DFT results

compound & space group & system & theory & remark & work function Φ [eV] \\
\hline
Sc4RhInGa2 & R-3m & (11-20) surface, 7.1 Å film & HSE & - & 4.01 \\
(1 1 0)-oriented Mg$_4$Sc$_5$Al surface & P4/mmm, no. 123 & d$_{slab}$ = 9.9 Å & HISS & - & 3.92 \\
TaMo$_2$S$_6$ & - & isolated sheet & GGA-PBEsol & - & 5.82 \\
(11$\bar{2}$0)-oriented CoNi$_3$Cu$_2$ surface & P3m1, no. 156 & d$_{slab}$ = 4.9 Å & r2SCAN+rVV10 & - & 4.43 \\
(0 0 1)-oriented ZrPtGe surface & Pnma, no. 62 & d$_{slab}$ = 3.8 Å & r2SCAN+SOC & - & 3.71 \\
Sr$_2$YCu$_3$O$_6$ & - & (101)-oriented film, thickness t ≈ 11 Å (ordered-cell indices), Ag substitution at the outermost Cu sites & HSE & doubtful & 3.91 \\
MnS$_2$ & P$\bar{3}$m1, no. 164 & isolated sheet, 2-layer stack & LDA & - & 5.90 \\
(0 1 0)-oriented Sr$_2$AgZn surface & Amm2, no. 38 & d$_{slab}$ = 9.1 Å & r²SCAN & - & 2.90 \\
PtPd$_8$Sn$_2$ & - & (001)-oriented film, thickness t ≈ 12 Å (ordered-cell indices), Ni substitution at the outermost Pd sites & HSE12s & doubtful & 3.86 \\
(0 0 1)-oriented WRh$_2$ surface & I4$_1$/amd, no. 141 & d$_{slab}$ = 17.2 Å & r²SCAN & - & 4.99 \\
(11$\bar{2}$0)-oriented CaVB$_4$ surface & P6/mmm, no. 191 & d$_{slab}$ = 6.1 Å & HSE & - & 3.61 \\
(11$\bar{2}$0)-oriented Pd$_2$CuIn surface & P3m1, no. 156 & d$_{slab}$ = 7.3 Å & r²SCAN & - & 4.40 \\
NbIr & - & (101)-oriented film, approximately 9 Å thick & vdW-DF2 & - & 4.34 \\
BaCaZn & C2/m & (010) surface, 8.8 Å film & r2SCAN+SOC & - & 2.47 \\
La$_3$Y$_2$ & - & (10$\bar{1}$1)-oriented film, ~9 Å thick ({733} of the parent cubic lattice) & HSE & - & 3.12 \\
AuBi & P63/mmc & (10-10) surface, 11.9 Å film & HSE & - & 3.95 \\